Calculations on Sn diffusion along the coincidence interface of Mo(001) with TiN(001) (matched at 8:9 surface cells, rotated by 45°, TiN strained by -0.7% and -0.7%) with r2SCAN (remark: this method missed its lab check; an idealized interface) yield a substitutional tin energy relative to the most stable tin state there of 0.00 eV, a relative stability of the Sn_Mo–V_Mo pair (energy above the most stable Sn state there) of 0.49 eV and an energy difference between the Sn interstitial or interstitialcy and the most stable state of Sn there of 2.23 eV.